compound & space group & system & theory & remark & result & lab value \\
\hline
Na1 O2 Tl1(101) surface & I41/amd, #141 & film thickness 4.3 Å & r2SCAN+rVV10 & - & electron affinity 3.17 eV & - \\
O4 Rh1 Sb1 & I41md, #109 & - & r2SCAN meta-GGA & - & lattice constant a 6.553 Å; lattice constant c 6.245 Å; density 7.150 g/cm³; mean distance to the nearest neighbour 1.984 Å; shortest distance between two atoms 1.966 Å & - \\
C2 O6 Rb1 Tl1 & R-3, #148 & neutral interstitial helium (He_i), cell size N_atoms = 40 & MS-PBEl & - & theoretical gap between filled and empty levels 2.133 eV & - \\
Br1 S1 Sb1 & C2/m, #12 & neutral antimony-on-sulfur antisite (Sb_S), cell size N_atoms = 36 & revPBE0 & doubtful & theoretical widest gap near the Fermi level 1.169 eV & undoped Br1 S1 Sb1 (SbSI type, Pnma): band gap = 2.22 eV \\
MnRuBi2P2 & Pm & - & MACE-MPA-0 (machine-learned potential) & - & shear modulus (Hill average) 31.47 GPa; Young's modulus (Hill average) 76.27 GPa; highest zone-centre vibration of the computed cell 250.9 cm⁻¹; energy of mixing from MnRuP4 and MnRuBi4 in the P2/m structure 81.71 meV/atom; Poisson's ratio (Hill average) 0.212; longitudinal speed of sound in a polycrystal 3.129 km/s & - \\
ordered Mg0.2Cd0.2Hg0.6O & Cm, #8 & - & MACE-MPA-0 (machine-learned potential) & - & elastic Debye temperature 217.9 K & - \\
Hf4 N5 & I4/m, #87 & - & DFT-LDA & - & density of states within about 0.4 eV of the Fermi level 0.181 states/eV per atom & - \\
M-GdTaO4 & - & lutetium substitutional on tantalum (Lu_Ta), sublattice concentration 1/4 & HSE06 hybrid DFT & - & theoretical widest gap near the Fermi level 3.909 eV; theoretical gap between filled and empty levels 1.647 eV; net spin moment of the cell 26 μB; largest spin moment on one atom 6.946 μB & - \\